With DFT-r2SCAN, we obtain for TiSbO4 [P-1] a largest eigenvalue of κ_lat (r2SCAN, phonon BTE, T = 300 K) of 3.04 W/m-K. With r2SCAN, Reuss's bound at 300 K, we obtain for CGaSc3 [Pm-3m] a bulk modulus (Reuss bound) at 300 K calculated with r²SCAN of 103.9 GPa. Calculations on Cs2HgSe2 [I4/mmm] with DFT-HSE06 yield a lattice thermal conductivity (LTC) along the highest-LTC direction, HSE06-BTE, 300 K of 0.67 W/m-K. With ensemble Monte Carlo (on r2SCAN's valleys corrected by HSE06), we obtain for gahnite (zinc aluminate) a maximum electron drift velocity of 2.50 10⁷ cm/s, a field E at which electron v_d reaches 90% of v_max of 620 kV/cm, a Monte Carlo electron mobility along the field of 290 cm² V⁻¹ s⁻¹, a mean electron energy ⟨E⟩ (F = 300 kV/cm) of 0.086 eV, an electron ⟨v⟩ over the first 50 nm travelled at F = 300 kV/cm of 1.643 10⁷ cm/s and a drift velocity of electrons in an electric field of 300 kV/cm of 1.69 10⁷ cm/s. Calculations on the (010) surface of Pd3B [Pnma] with DFT-r2SCAN yield a surface energy σ of 1.57 J/m2. Calculations on D019 AlLa3 (10-10) with DFT-r2SCAN yield a workfunction of 2.80 eV. With r2SCAN+U, we obtain for O12W2Y5 [C2/m] a density of 6.63 g/cm^3 and an E_compound − E_competing phases of 26 meV per atom. Calculations on MgO9Sb4 [P2/c] with r2SCAN, quasi-harmonic to first order yield a r²SCAN orientation-averaged coefficient of linear thermal expansion at 300 K of 6.0 10⁻⁶/K, a mean α_L (r²SCAN, 300–1000 K) of 7.3 10⁻⁶/K, a mode-averaged Grüneisen parameter at 300 K calculated with the r²SCAN functional of 0.69, a r2SCAN thermal pressure coefficient at 300 K of 1.62 MPa/K, an α_a (300 K, r2SCAN) of -3.1 10⁻⁶/K and an α_b (300 K, r2SCAN) of 12.5 10⁻⁶/K.